| Crystal | Symmetry | Case | Method | Remark | Result |
|---|---|---|---|---|---|
| hexagonal TaN | P6̄2m | tantalum vacancy hopping, self-diffusion | optB86b-vdW on r2SCAN geometries | not checked against measurements; activation energies built on it missed their lab check | migration barrier within the (001) plane 3.42 eV; upper bound on the migration barrier for three-dimensional diffusion 4.02 eV |
| cubic Cu | Fm3̄m | vacancy-mediated sodium diffusion, substituting for Cu, as a complex with a vacant Cu site | RPBE on r2SCAN geometries | not checked against measurements | migration barrier in all three dimensions 0.67 eV; energy of the highest solute–vacancy exchange transition state above the lowest-energy solute–vacancy pair 0.08 eV; binding energy of the solute–vacancy pair (positive values mean binding) 0.32 eV |
| cubic WN | Pm3̄m | titanium hopping between interstitial positions | RPBE on r2SCAN geometries | not checked against measurements; a lower path may be missing | migration barrier in all three dimensions 6.05 eV; solution energy at the highest saddle point, relative to bulk Ti 3.83 eV |
| 3C-GaP | - | magnesium hopping between interstitial positions, path: the lowest for long-range travel, charge +2 | PBEsol | not checked against measurements | barrier height for migration 0.96 eV; activation volume for migration (positive when the barrier increases with pressure) 2.9 Å3; rate of change of the diffusion barrier with equibiaxial tensile strain in the (001) plane -17 meV/%; (∂Em/∂ε)_min over orientations, uniaxial stress along [110], tension positive -29 meV/%; upper limit over orientations of the slope of hopping barrier versus tensile strain, uniaxial loading along [110] 13 meV/% |
| trigonal Ta₂N | P3̄1m | gold hopping between interstitial positions | optB86b-vdW on r2SCAN geometries | not checked against measurements | migration barrier within the (001) plane 1.39 eV; migration barrier in all three dimensions 2.58 eV; solution energy at the highest saddle point, relative to bulk Au 8.47 eV |
| diffusion of the Mo self-interstitial along the coincidence interface of tetragonal MoSi2(110) with N-terminated WC-type TaN(0001) | - | matched at 4:9 surface cells, rotated by 0.1°, TaN strained by 2.8% and 2.5% | r²SCAN | this method missed its lab check; an idealized interface; not relaxed in its magnetic state | [1̄11] migration barrier 2.47 eV; in-plane migration barrier perpendicular to [1̄11] 2.47 eV; minimum migration barrier over directions, relative to the bulk value 1.09 eV; migration barrier in the easiest direction minus the bulk's, plus the segregation energy -7.51 eV |
| Ni vacancy on Al/Ni-terminated D513 Ni2Al3(01-11) | - | most stable termination, unreconstructed | PBEsol | the same calculation in r2SCAN missed its lab check on pure metals' adatoms; a lower path may exist; this ideal face wouldn't be stable in equilibrium | barrier height for migration crosswise to [100] 2.67 eV |
| hexagonal TaSi₂ | P6₂22 | native silicon interstitial (Siᵢ) | RPBE | the same calculation in r2SCAN missed its lab check on diffusion in compounds | in-plane migration energy Em (⊥ c) 0.48 eV; activation energy for diffusion in the basal plane (formation + migration), stoichiometric crystal at 300 °C 4.50 eV; in-plane (basal) migration barrier Em (reference: lowest metastable intermediate on the path) 0.14 eV; activation energy for migration along [001] 0.48 eV; activation enthalpy for diffusion parallel to c, ΔHf + ΔHm, at stoichiometry and 300 °C 4.50 eV; migration energy along c, referenced to the lowest-energy metastable state on the migration path 0.14 eV |